First-principles data

GGA-PBEsol run on TlPS3 [Immm], (110) surface, 5.1 Å film finished: surface energy = 0.07 J/m²
PET-OMat-S (machine-learned potential) run on ordered W₀.₇₅Mo₀.₂₅C (100) [Imm2], slab thickness = 7.2 Å finished: surface energy = 3.62 J/m²
r²SCAN run on Sc₃CoCu₂ (010) [Cmmm], slab thickness = 20.2 Å (remark: doubtful: it includes the strain energy of another functional's geometry) finished: surface energy = 1.34 J/m²
HSE run on ScHfSn (100) [P4/nmm], slab thickness = 8.4 Å (remark: doubtful: it includes the strain energy of another functional's geometry) finished: surface energy = 1.66 J/m²
PET-OMat-S (machine-learned potential) run on Lu₂Pt (001) [Pnma], slab thickness = 12.7 Å finished: surface energy = 0.86 J/m²
optB86b-vdW run on ZnTe (zinc telluride), (110) surface plane, slab thickness = 12.8 Å (remark: doubtful: it includes the strain energy of another functional's geometry) finished: surface energy = 0.42 J/m² [experimental value: surface energy = 0.56 J/m² ((110) face, fracture energy, fracture experiments)]
r²SCAN run on Pd₂ZnIn (110) [Fm3̄m], slab thickness = 4.4 Å finished: surface energy = 1.06 J/m²
PET-OMat-S (machine-learned potential) run on Co₂Ag₂Cu (001) [C2/m], slab thickness = 5.5 Å finished: surface energy = 1.16 J/m²
r²SCAN+SOC run on AgIn₂PSe₂ (100) [I4̄m2], slab thickness = 8.4 Å (remark: doubtful: it includes the strain energy of another functional's geometry) finished: surface energy = 0.50 J/m²
HSE run on Ti₄In₂C (001) [I4₁/amd], slab thickness = 19.1 Å (remark: doubtful: it includes the strain energy of another functional's geometry) finished: surface energy = 1.19 J/m²
GGA-PBEsol run on Ir₂CoPt (110) [P4mm], slab thickness = 7.6 Å finished: surface energy = 3.00 J/m²
LDA run on orthorhombic calcium titanium oxide (001) [Pnma], slab thickness = 10.7 Å (remark: doubtful: it includes the strain energy of another functional's geometry) finished: surface energy = 1.34 J/m²
LDA run on VMo (110) [Pm3̄m], slab thickness = 10.7 Å (remark: doubtful: it includes the strain energy of another functional's geometry) finished: surface energy = 3.24 J/m²
EAM (force field) run on CoCu2 [Fm-3m], (111) surface, 6.3 Å film finished: surface energy = 0.76 J/m²
r²SCAN+D3(BJ) run on Rb2PdH4 [P42/mnm], (100) surface, 11.6 Å film finished: surface energy = 0.28 J/m²
SevenNet-l3i5 (machine-learned potential) run on Ru6Al5P [Immm], (001) surface, 18.8 Å film finished: surface energy = 2.34 J/m²
HSE run on ordered Cs₁.₅Rb₁.₅Bi (112̄0) [P3m1], slab thickness = 16.1 Å (remark: doubtful: it includes the strain energy of another functional's geometry) finished: surface energy = 0.18 J/m²
GGA-PBEsol run on Ru₃Ir₂NiAl₂ (110) [P4/mmm], slab thickness = 3.9 Å finished: surface energy = 2.84 J/m²
r²SCAN run on BaAuIn₂Si (100) [I4mm], slab thickness = 4.6 Å finished: surface energy = 0.69 J/m²
r²SCAN run on K2PbSnAs2 [P3m1], (11-20) surface, 8.4 Å film finished: surface energy = 0.42 J/m²
PET-OMAD-S+D3(BJ) (machine-learned potential) run on Sr₂ZnPAs (110) [Cmc2₁], slab thickness = 16.3 Å finished: surface energy = 1.26 J/m²
HISS run on Co3NiCu2 [P-6m2], (11-20) surface, 4.9 Å film (remark: doubtful: it includes the strain energy of another functional's geometry) finished: surface energy = 1.19 J/m²
r²SCAN run on Sc₅PtAu₄ (101) [P4/mmm], slab thickness = 9.9 Å finished: surface energy = 1.53 J/m²
GGA-PBEsol run on Ba3Mg4La [P4/mmm], (110) surface, 14.6 Å film finished: surface energy = 0.55 J/m²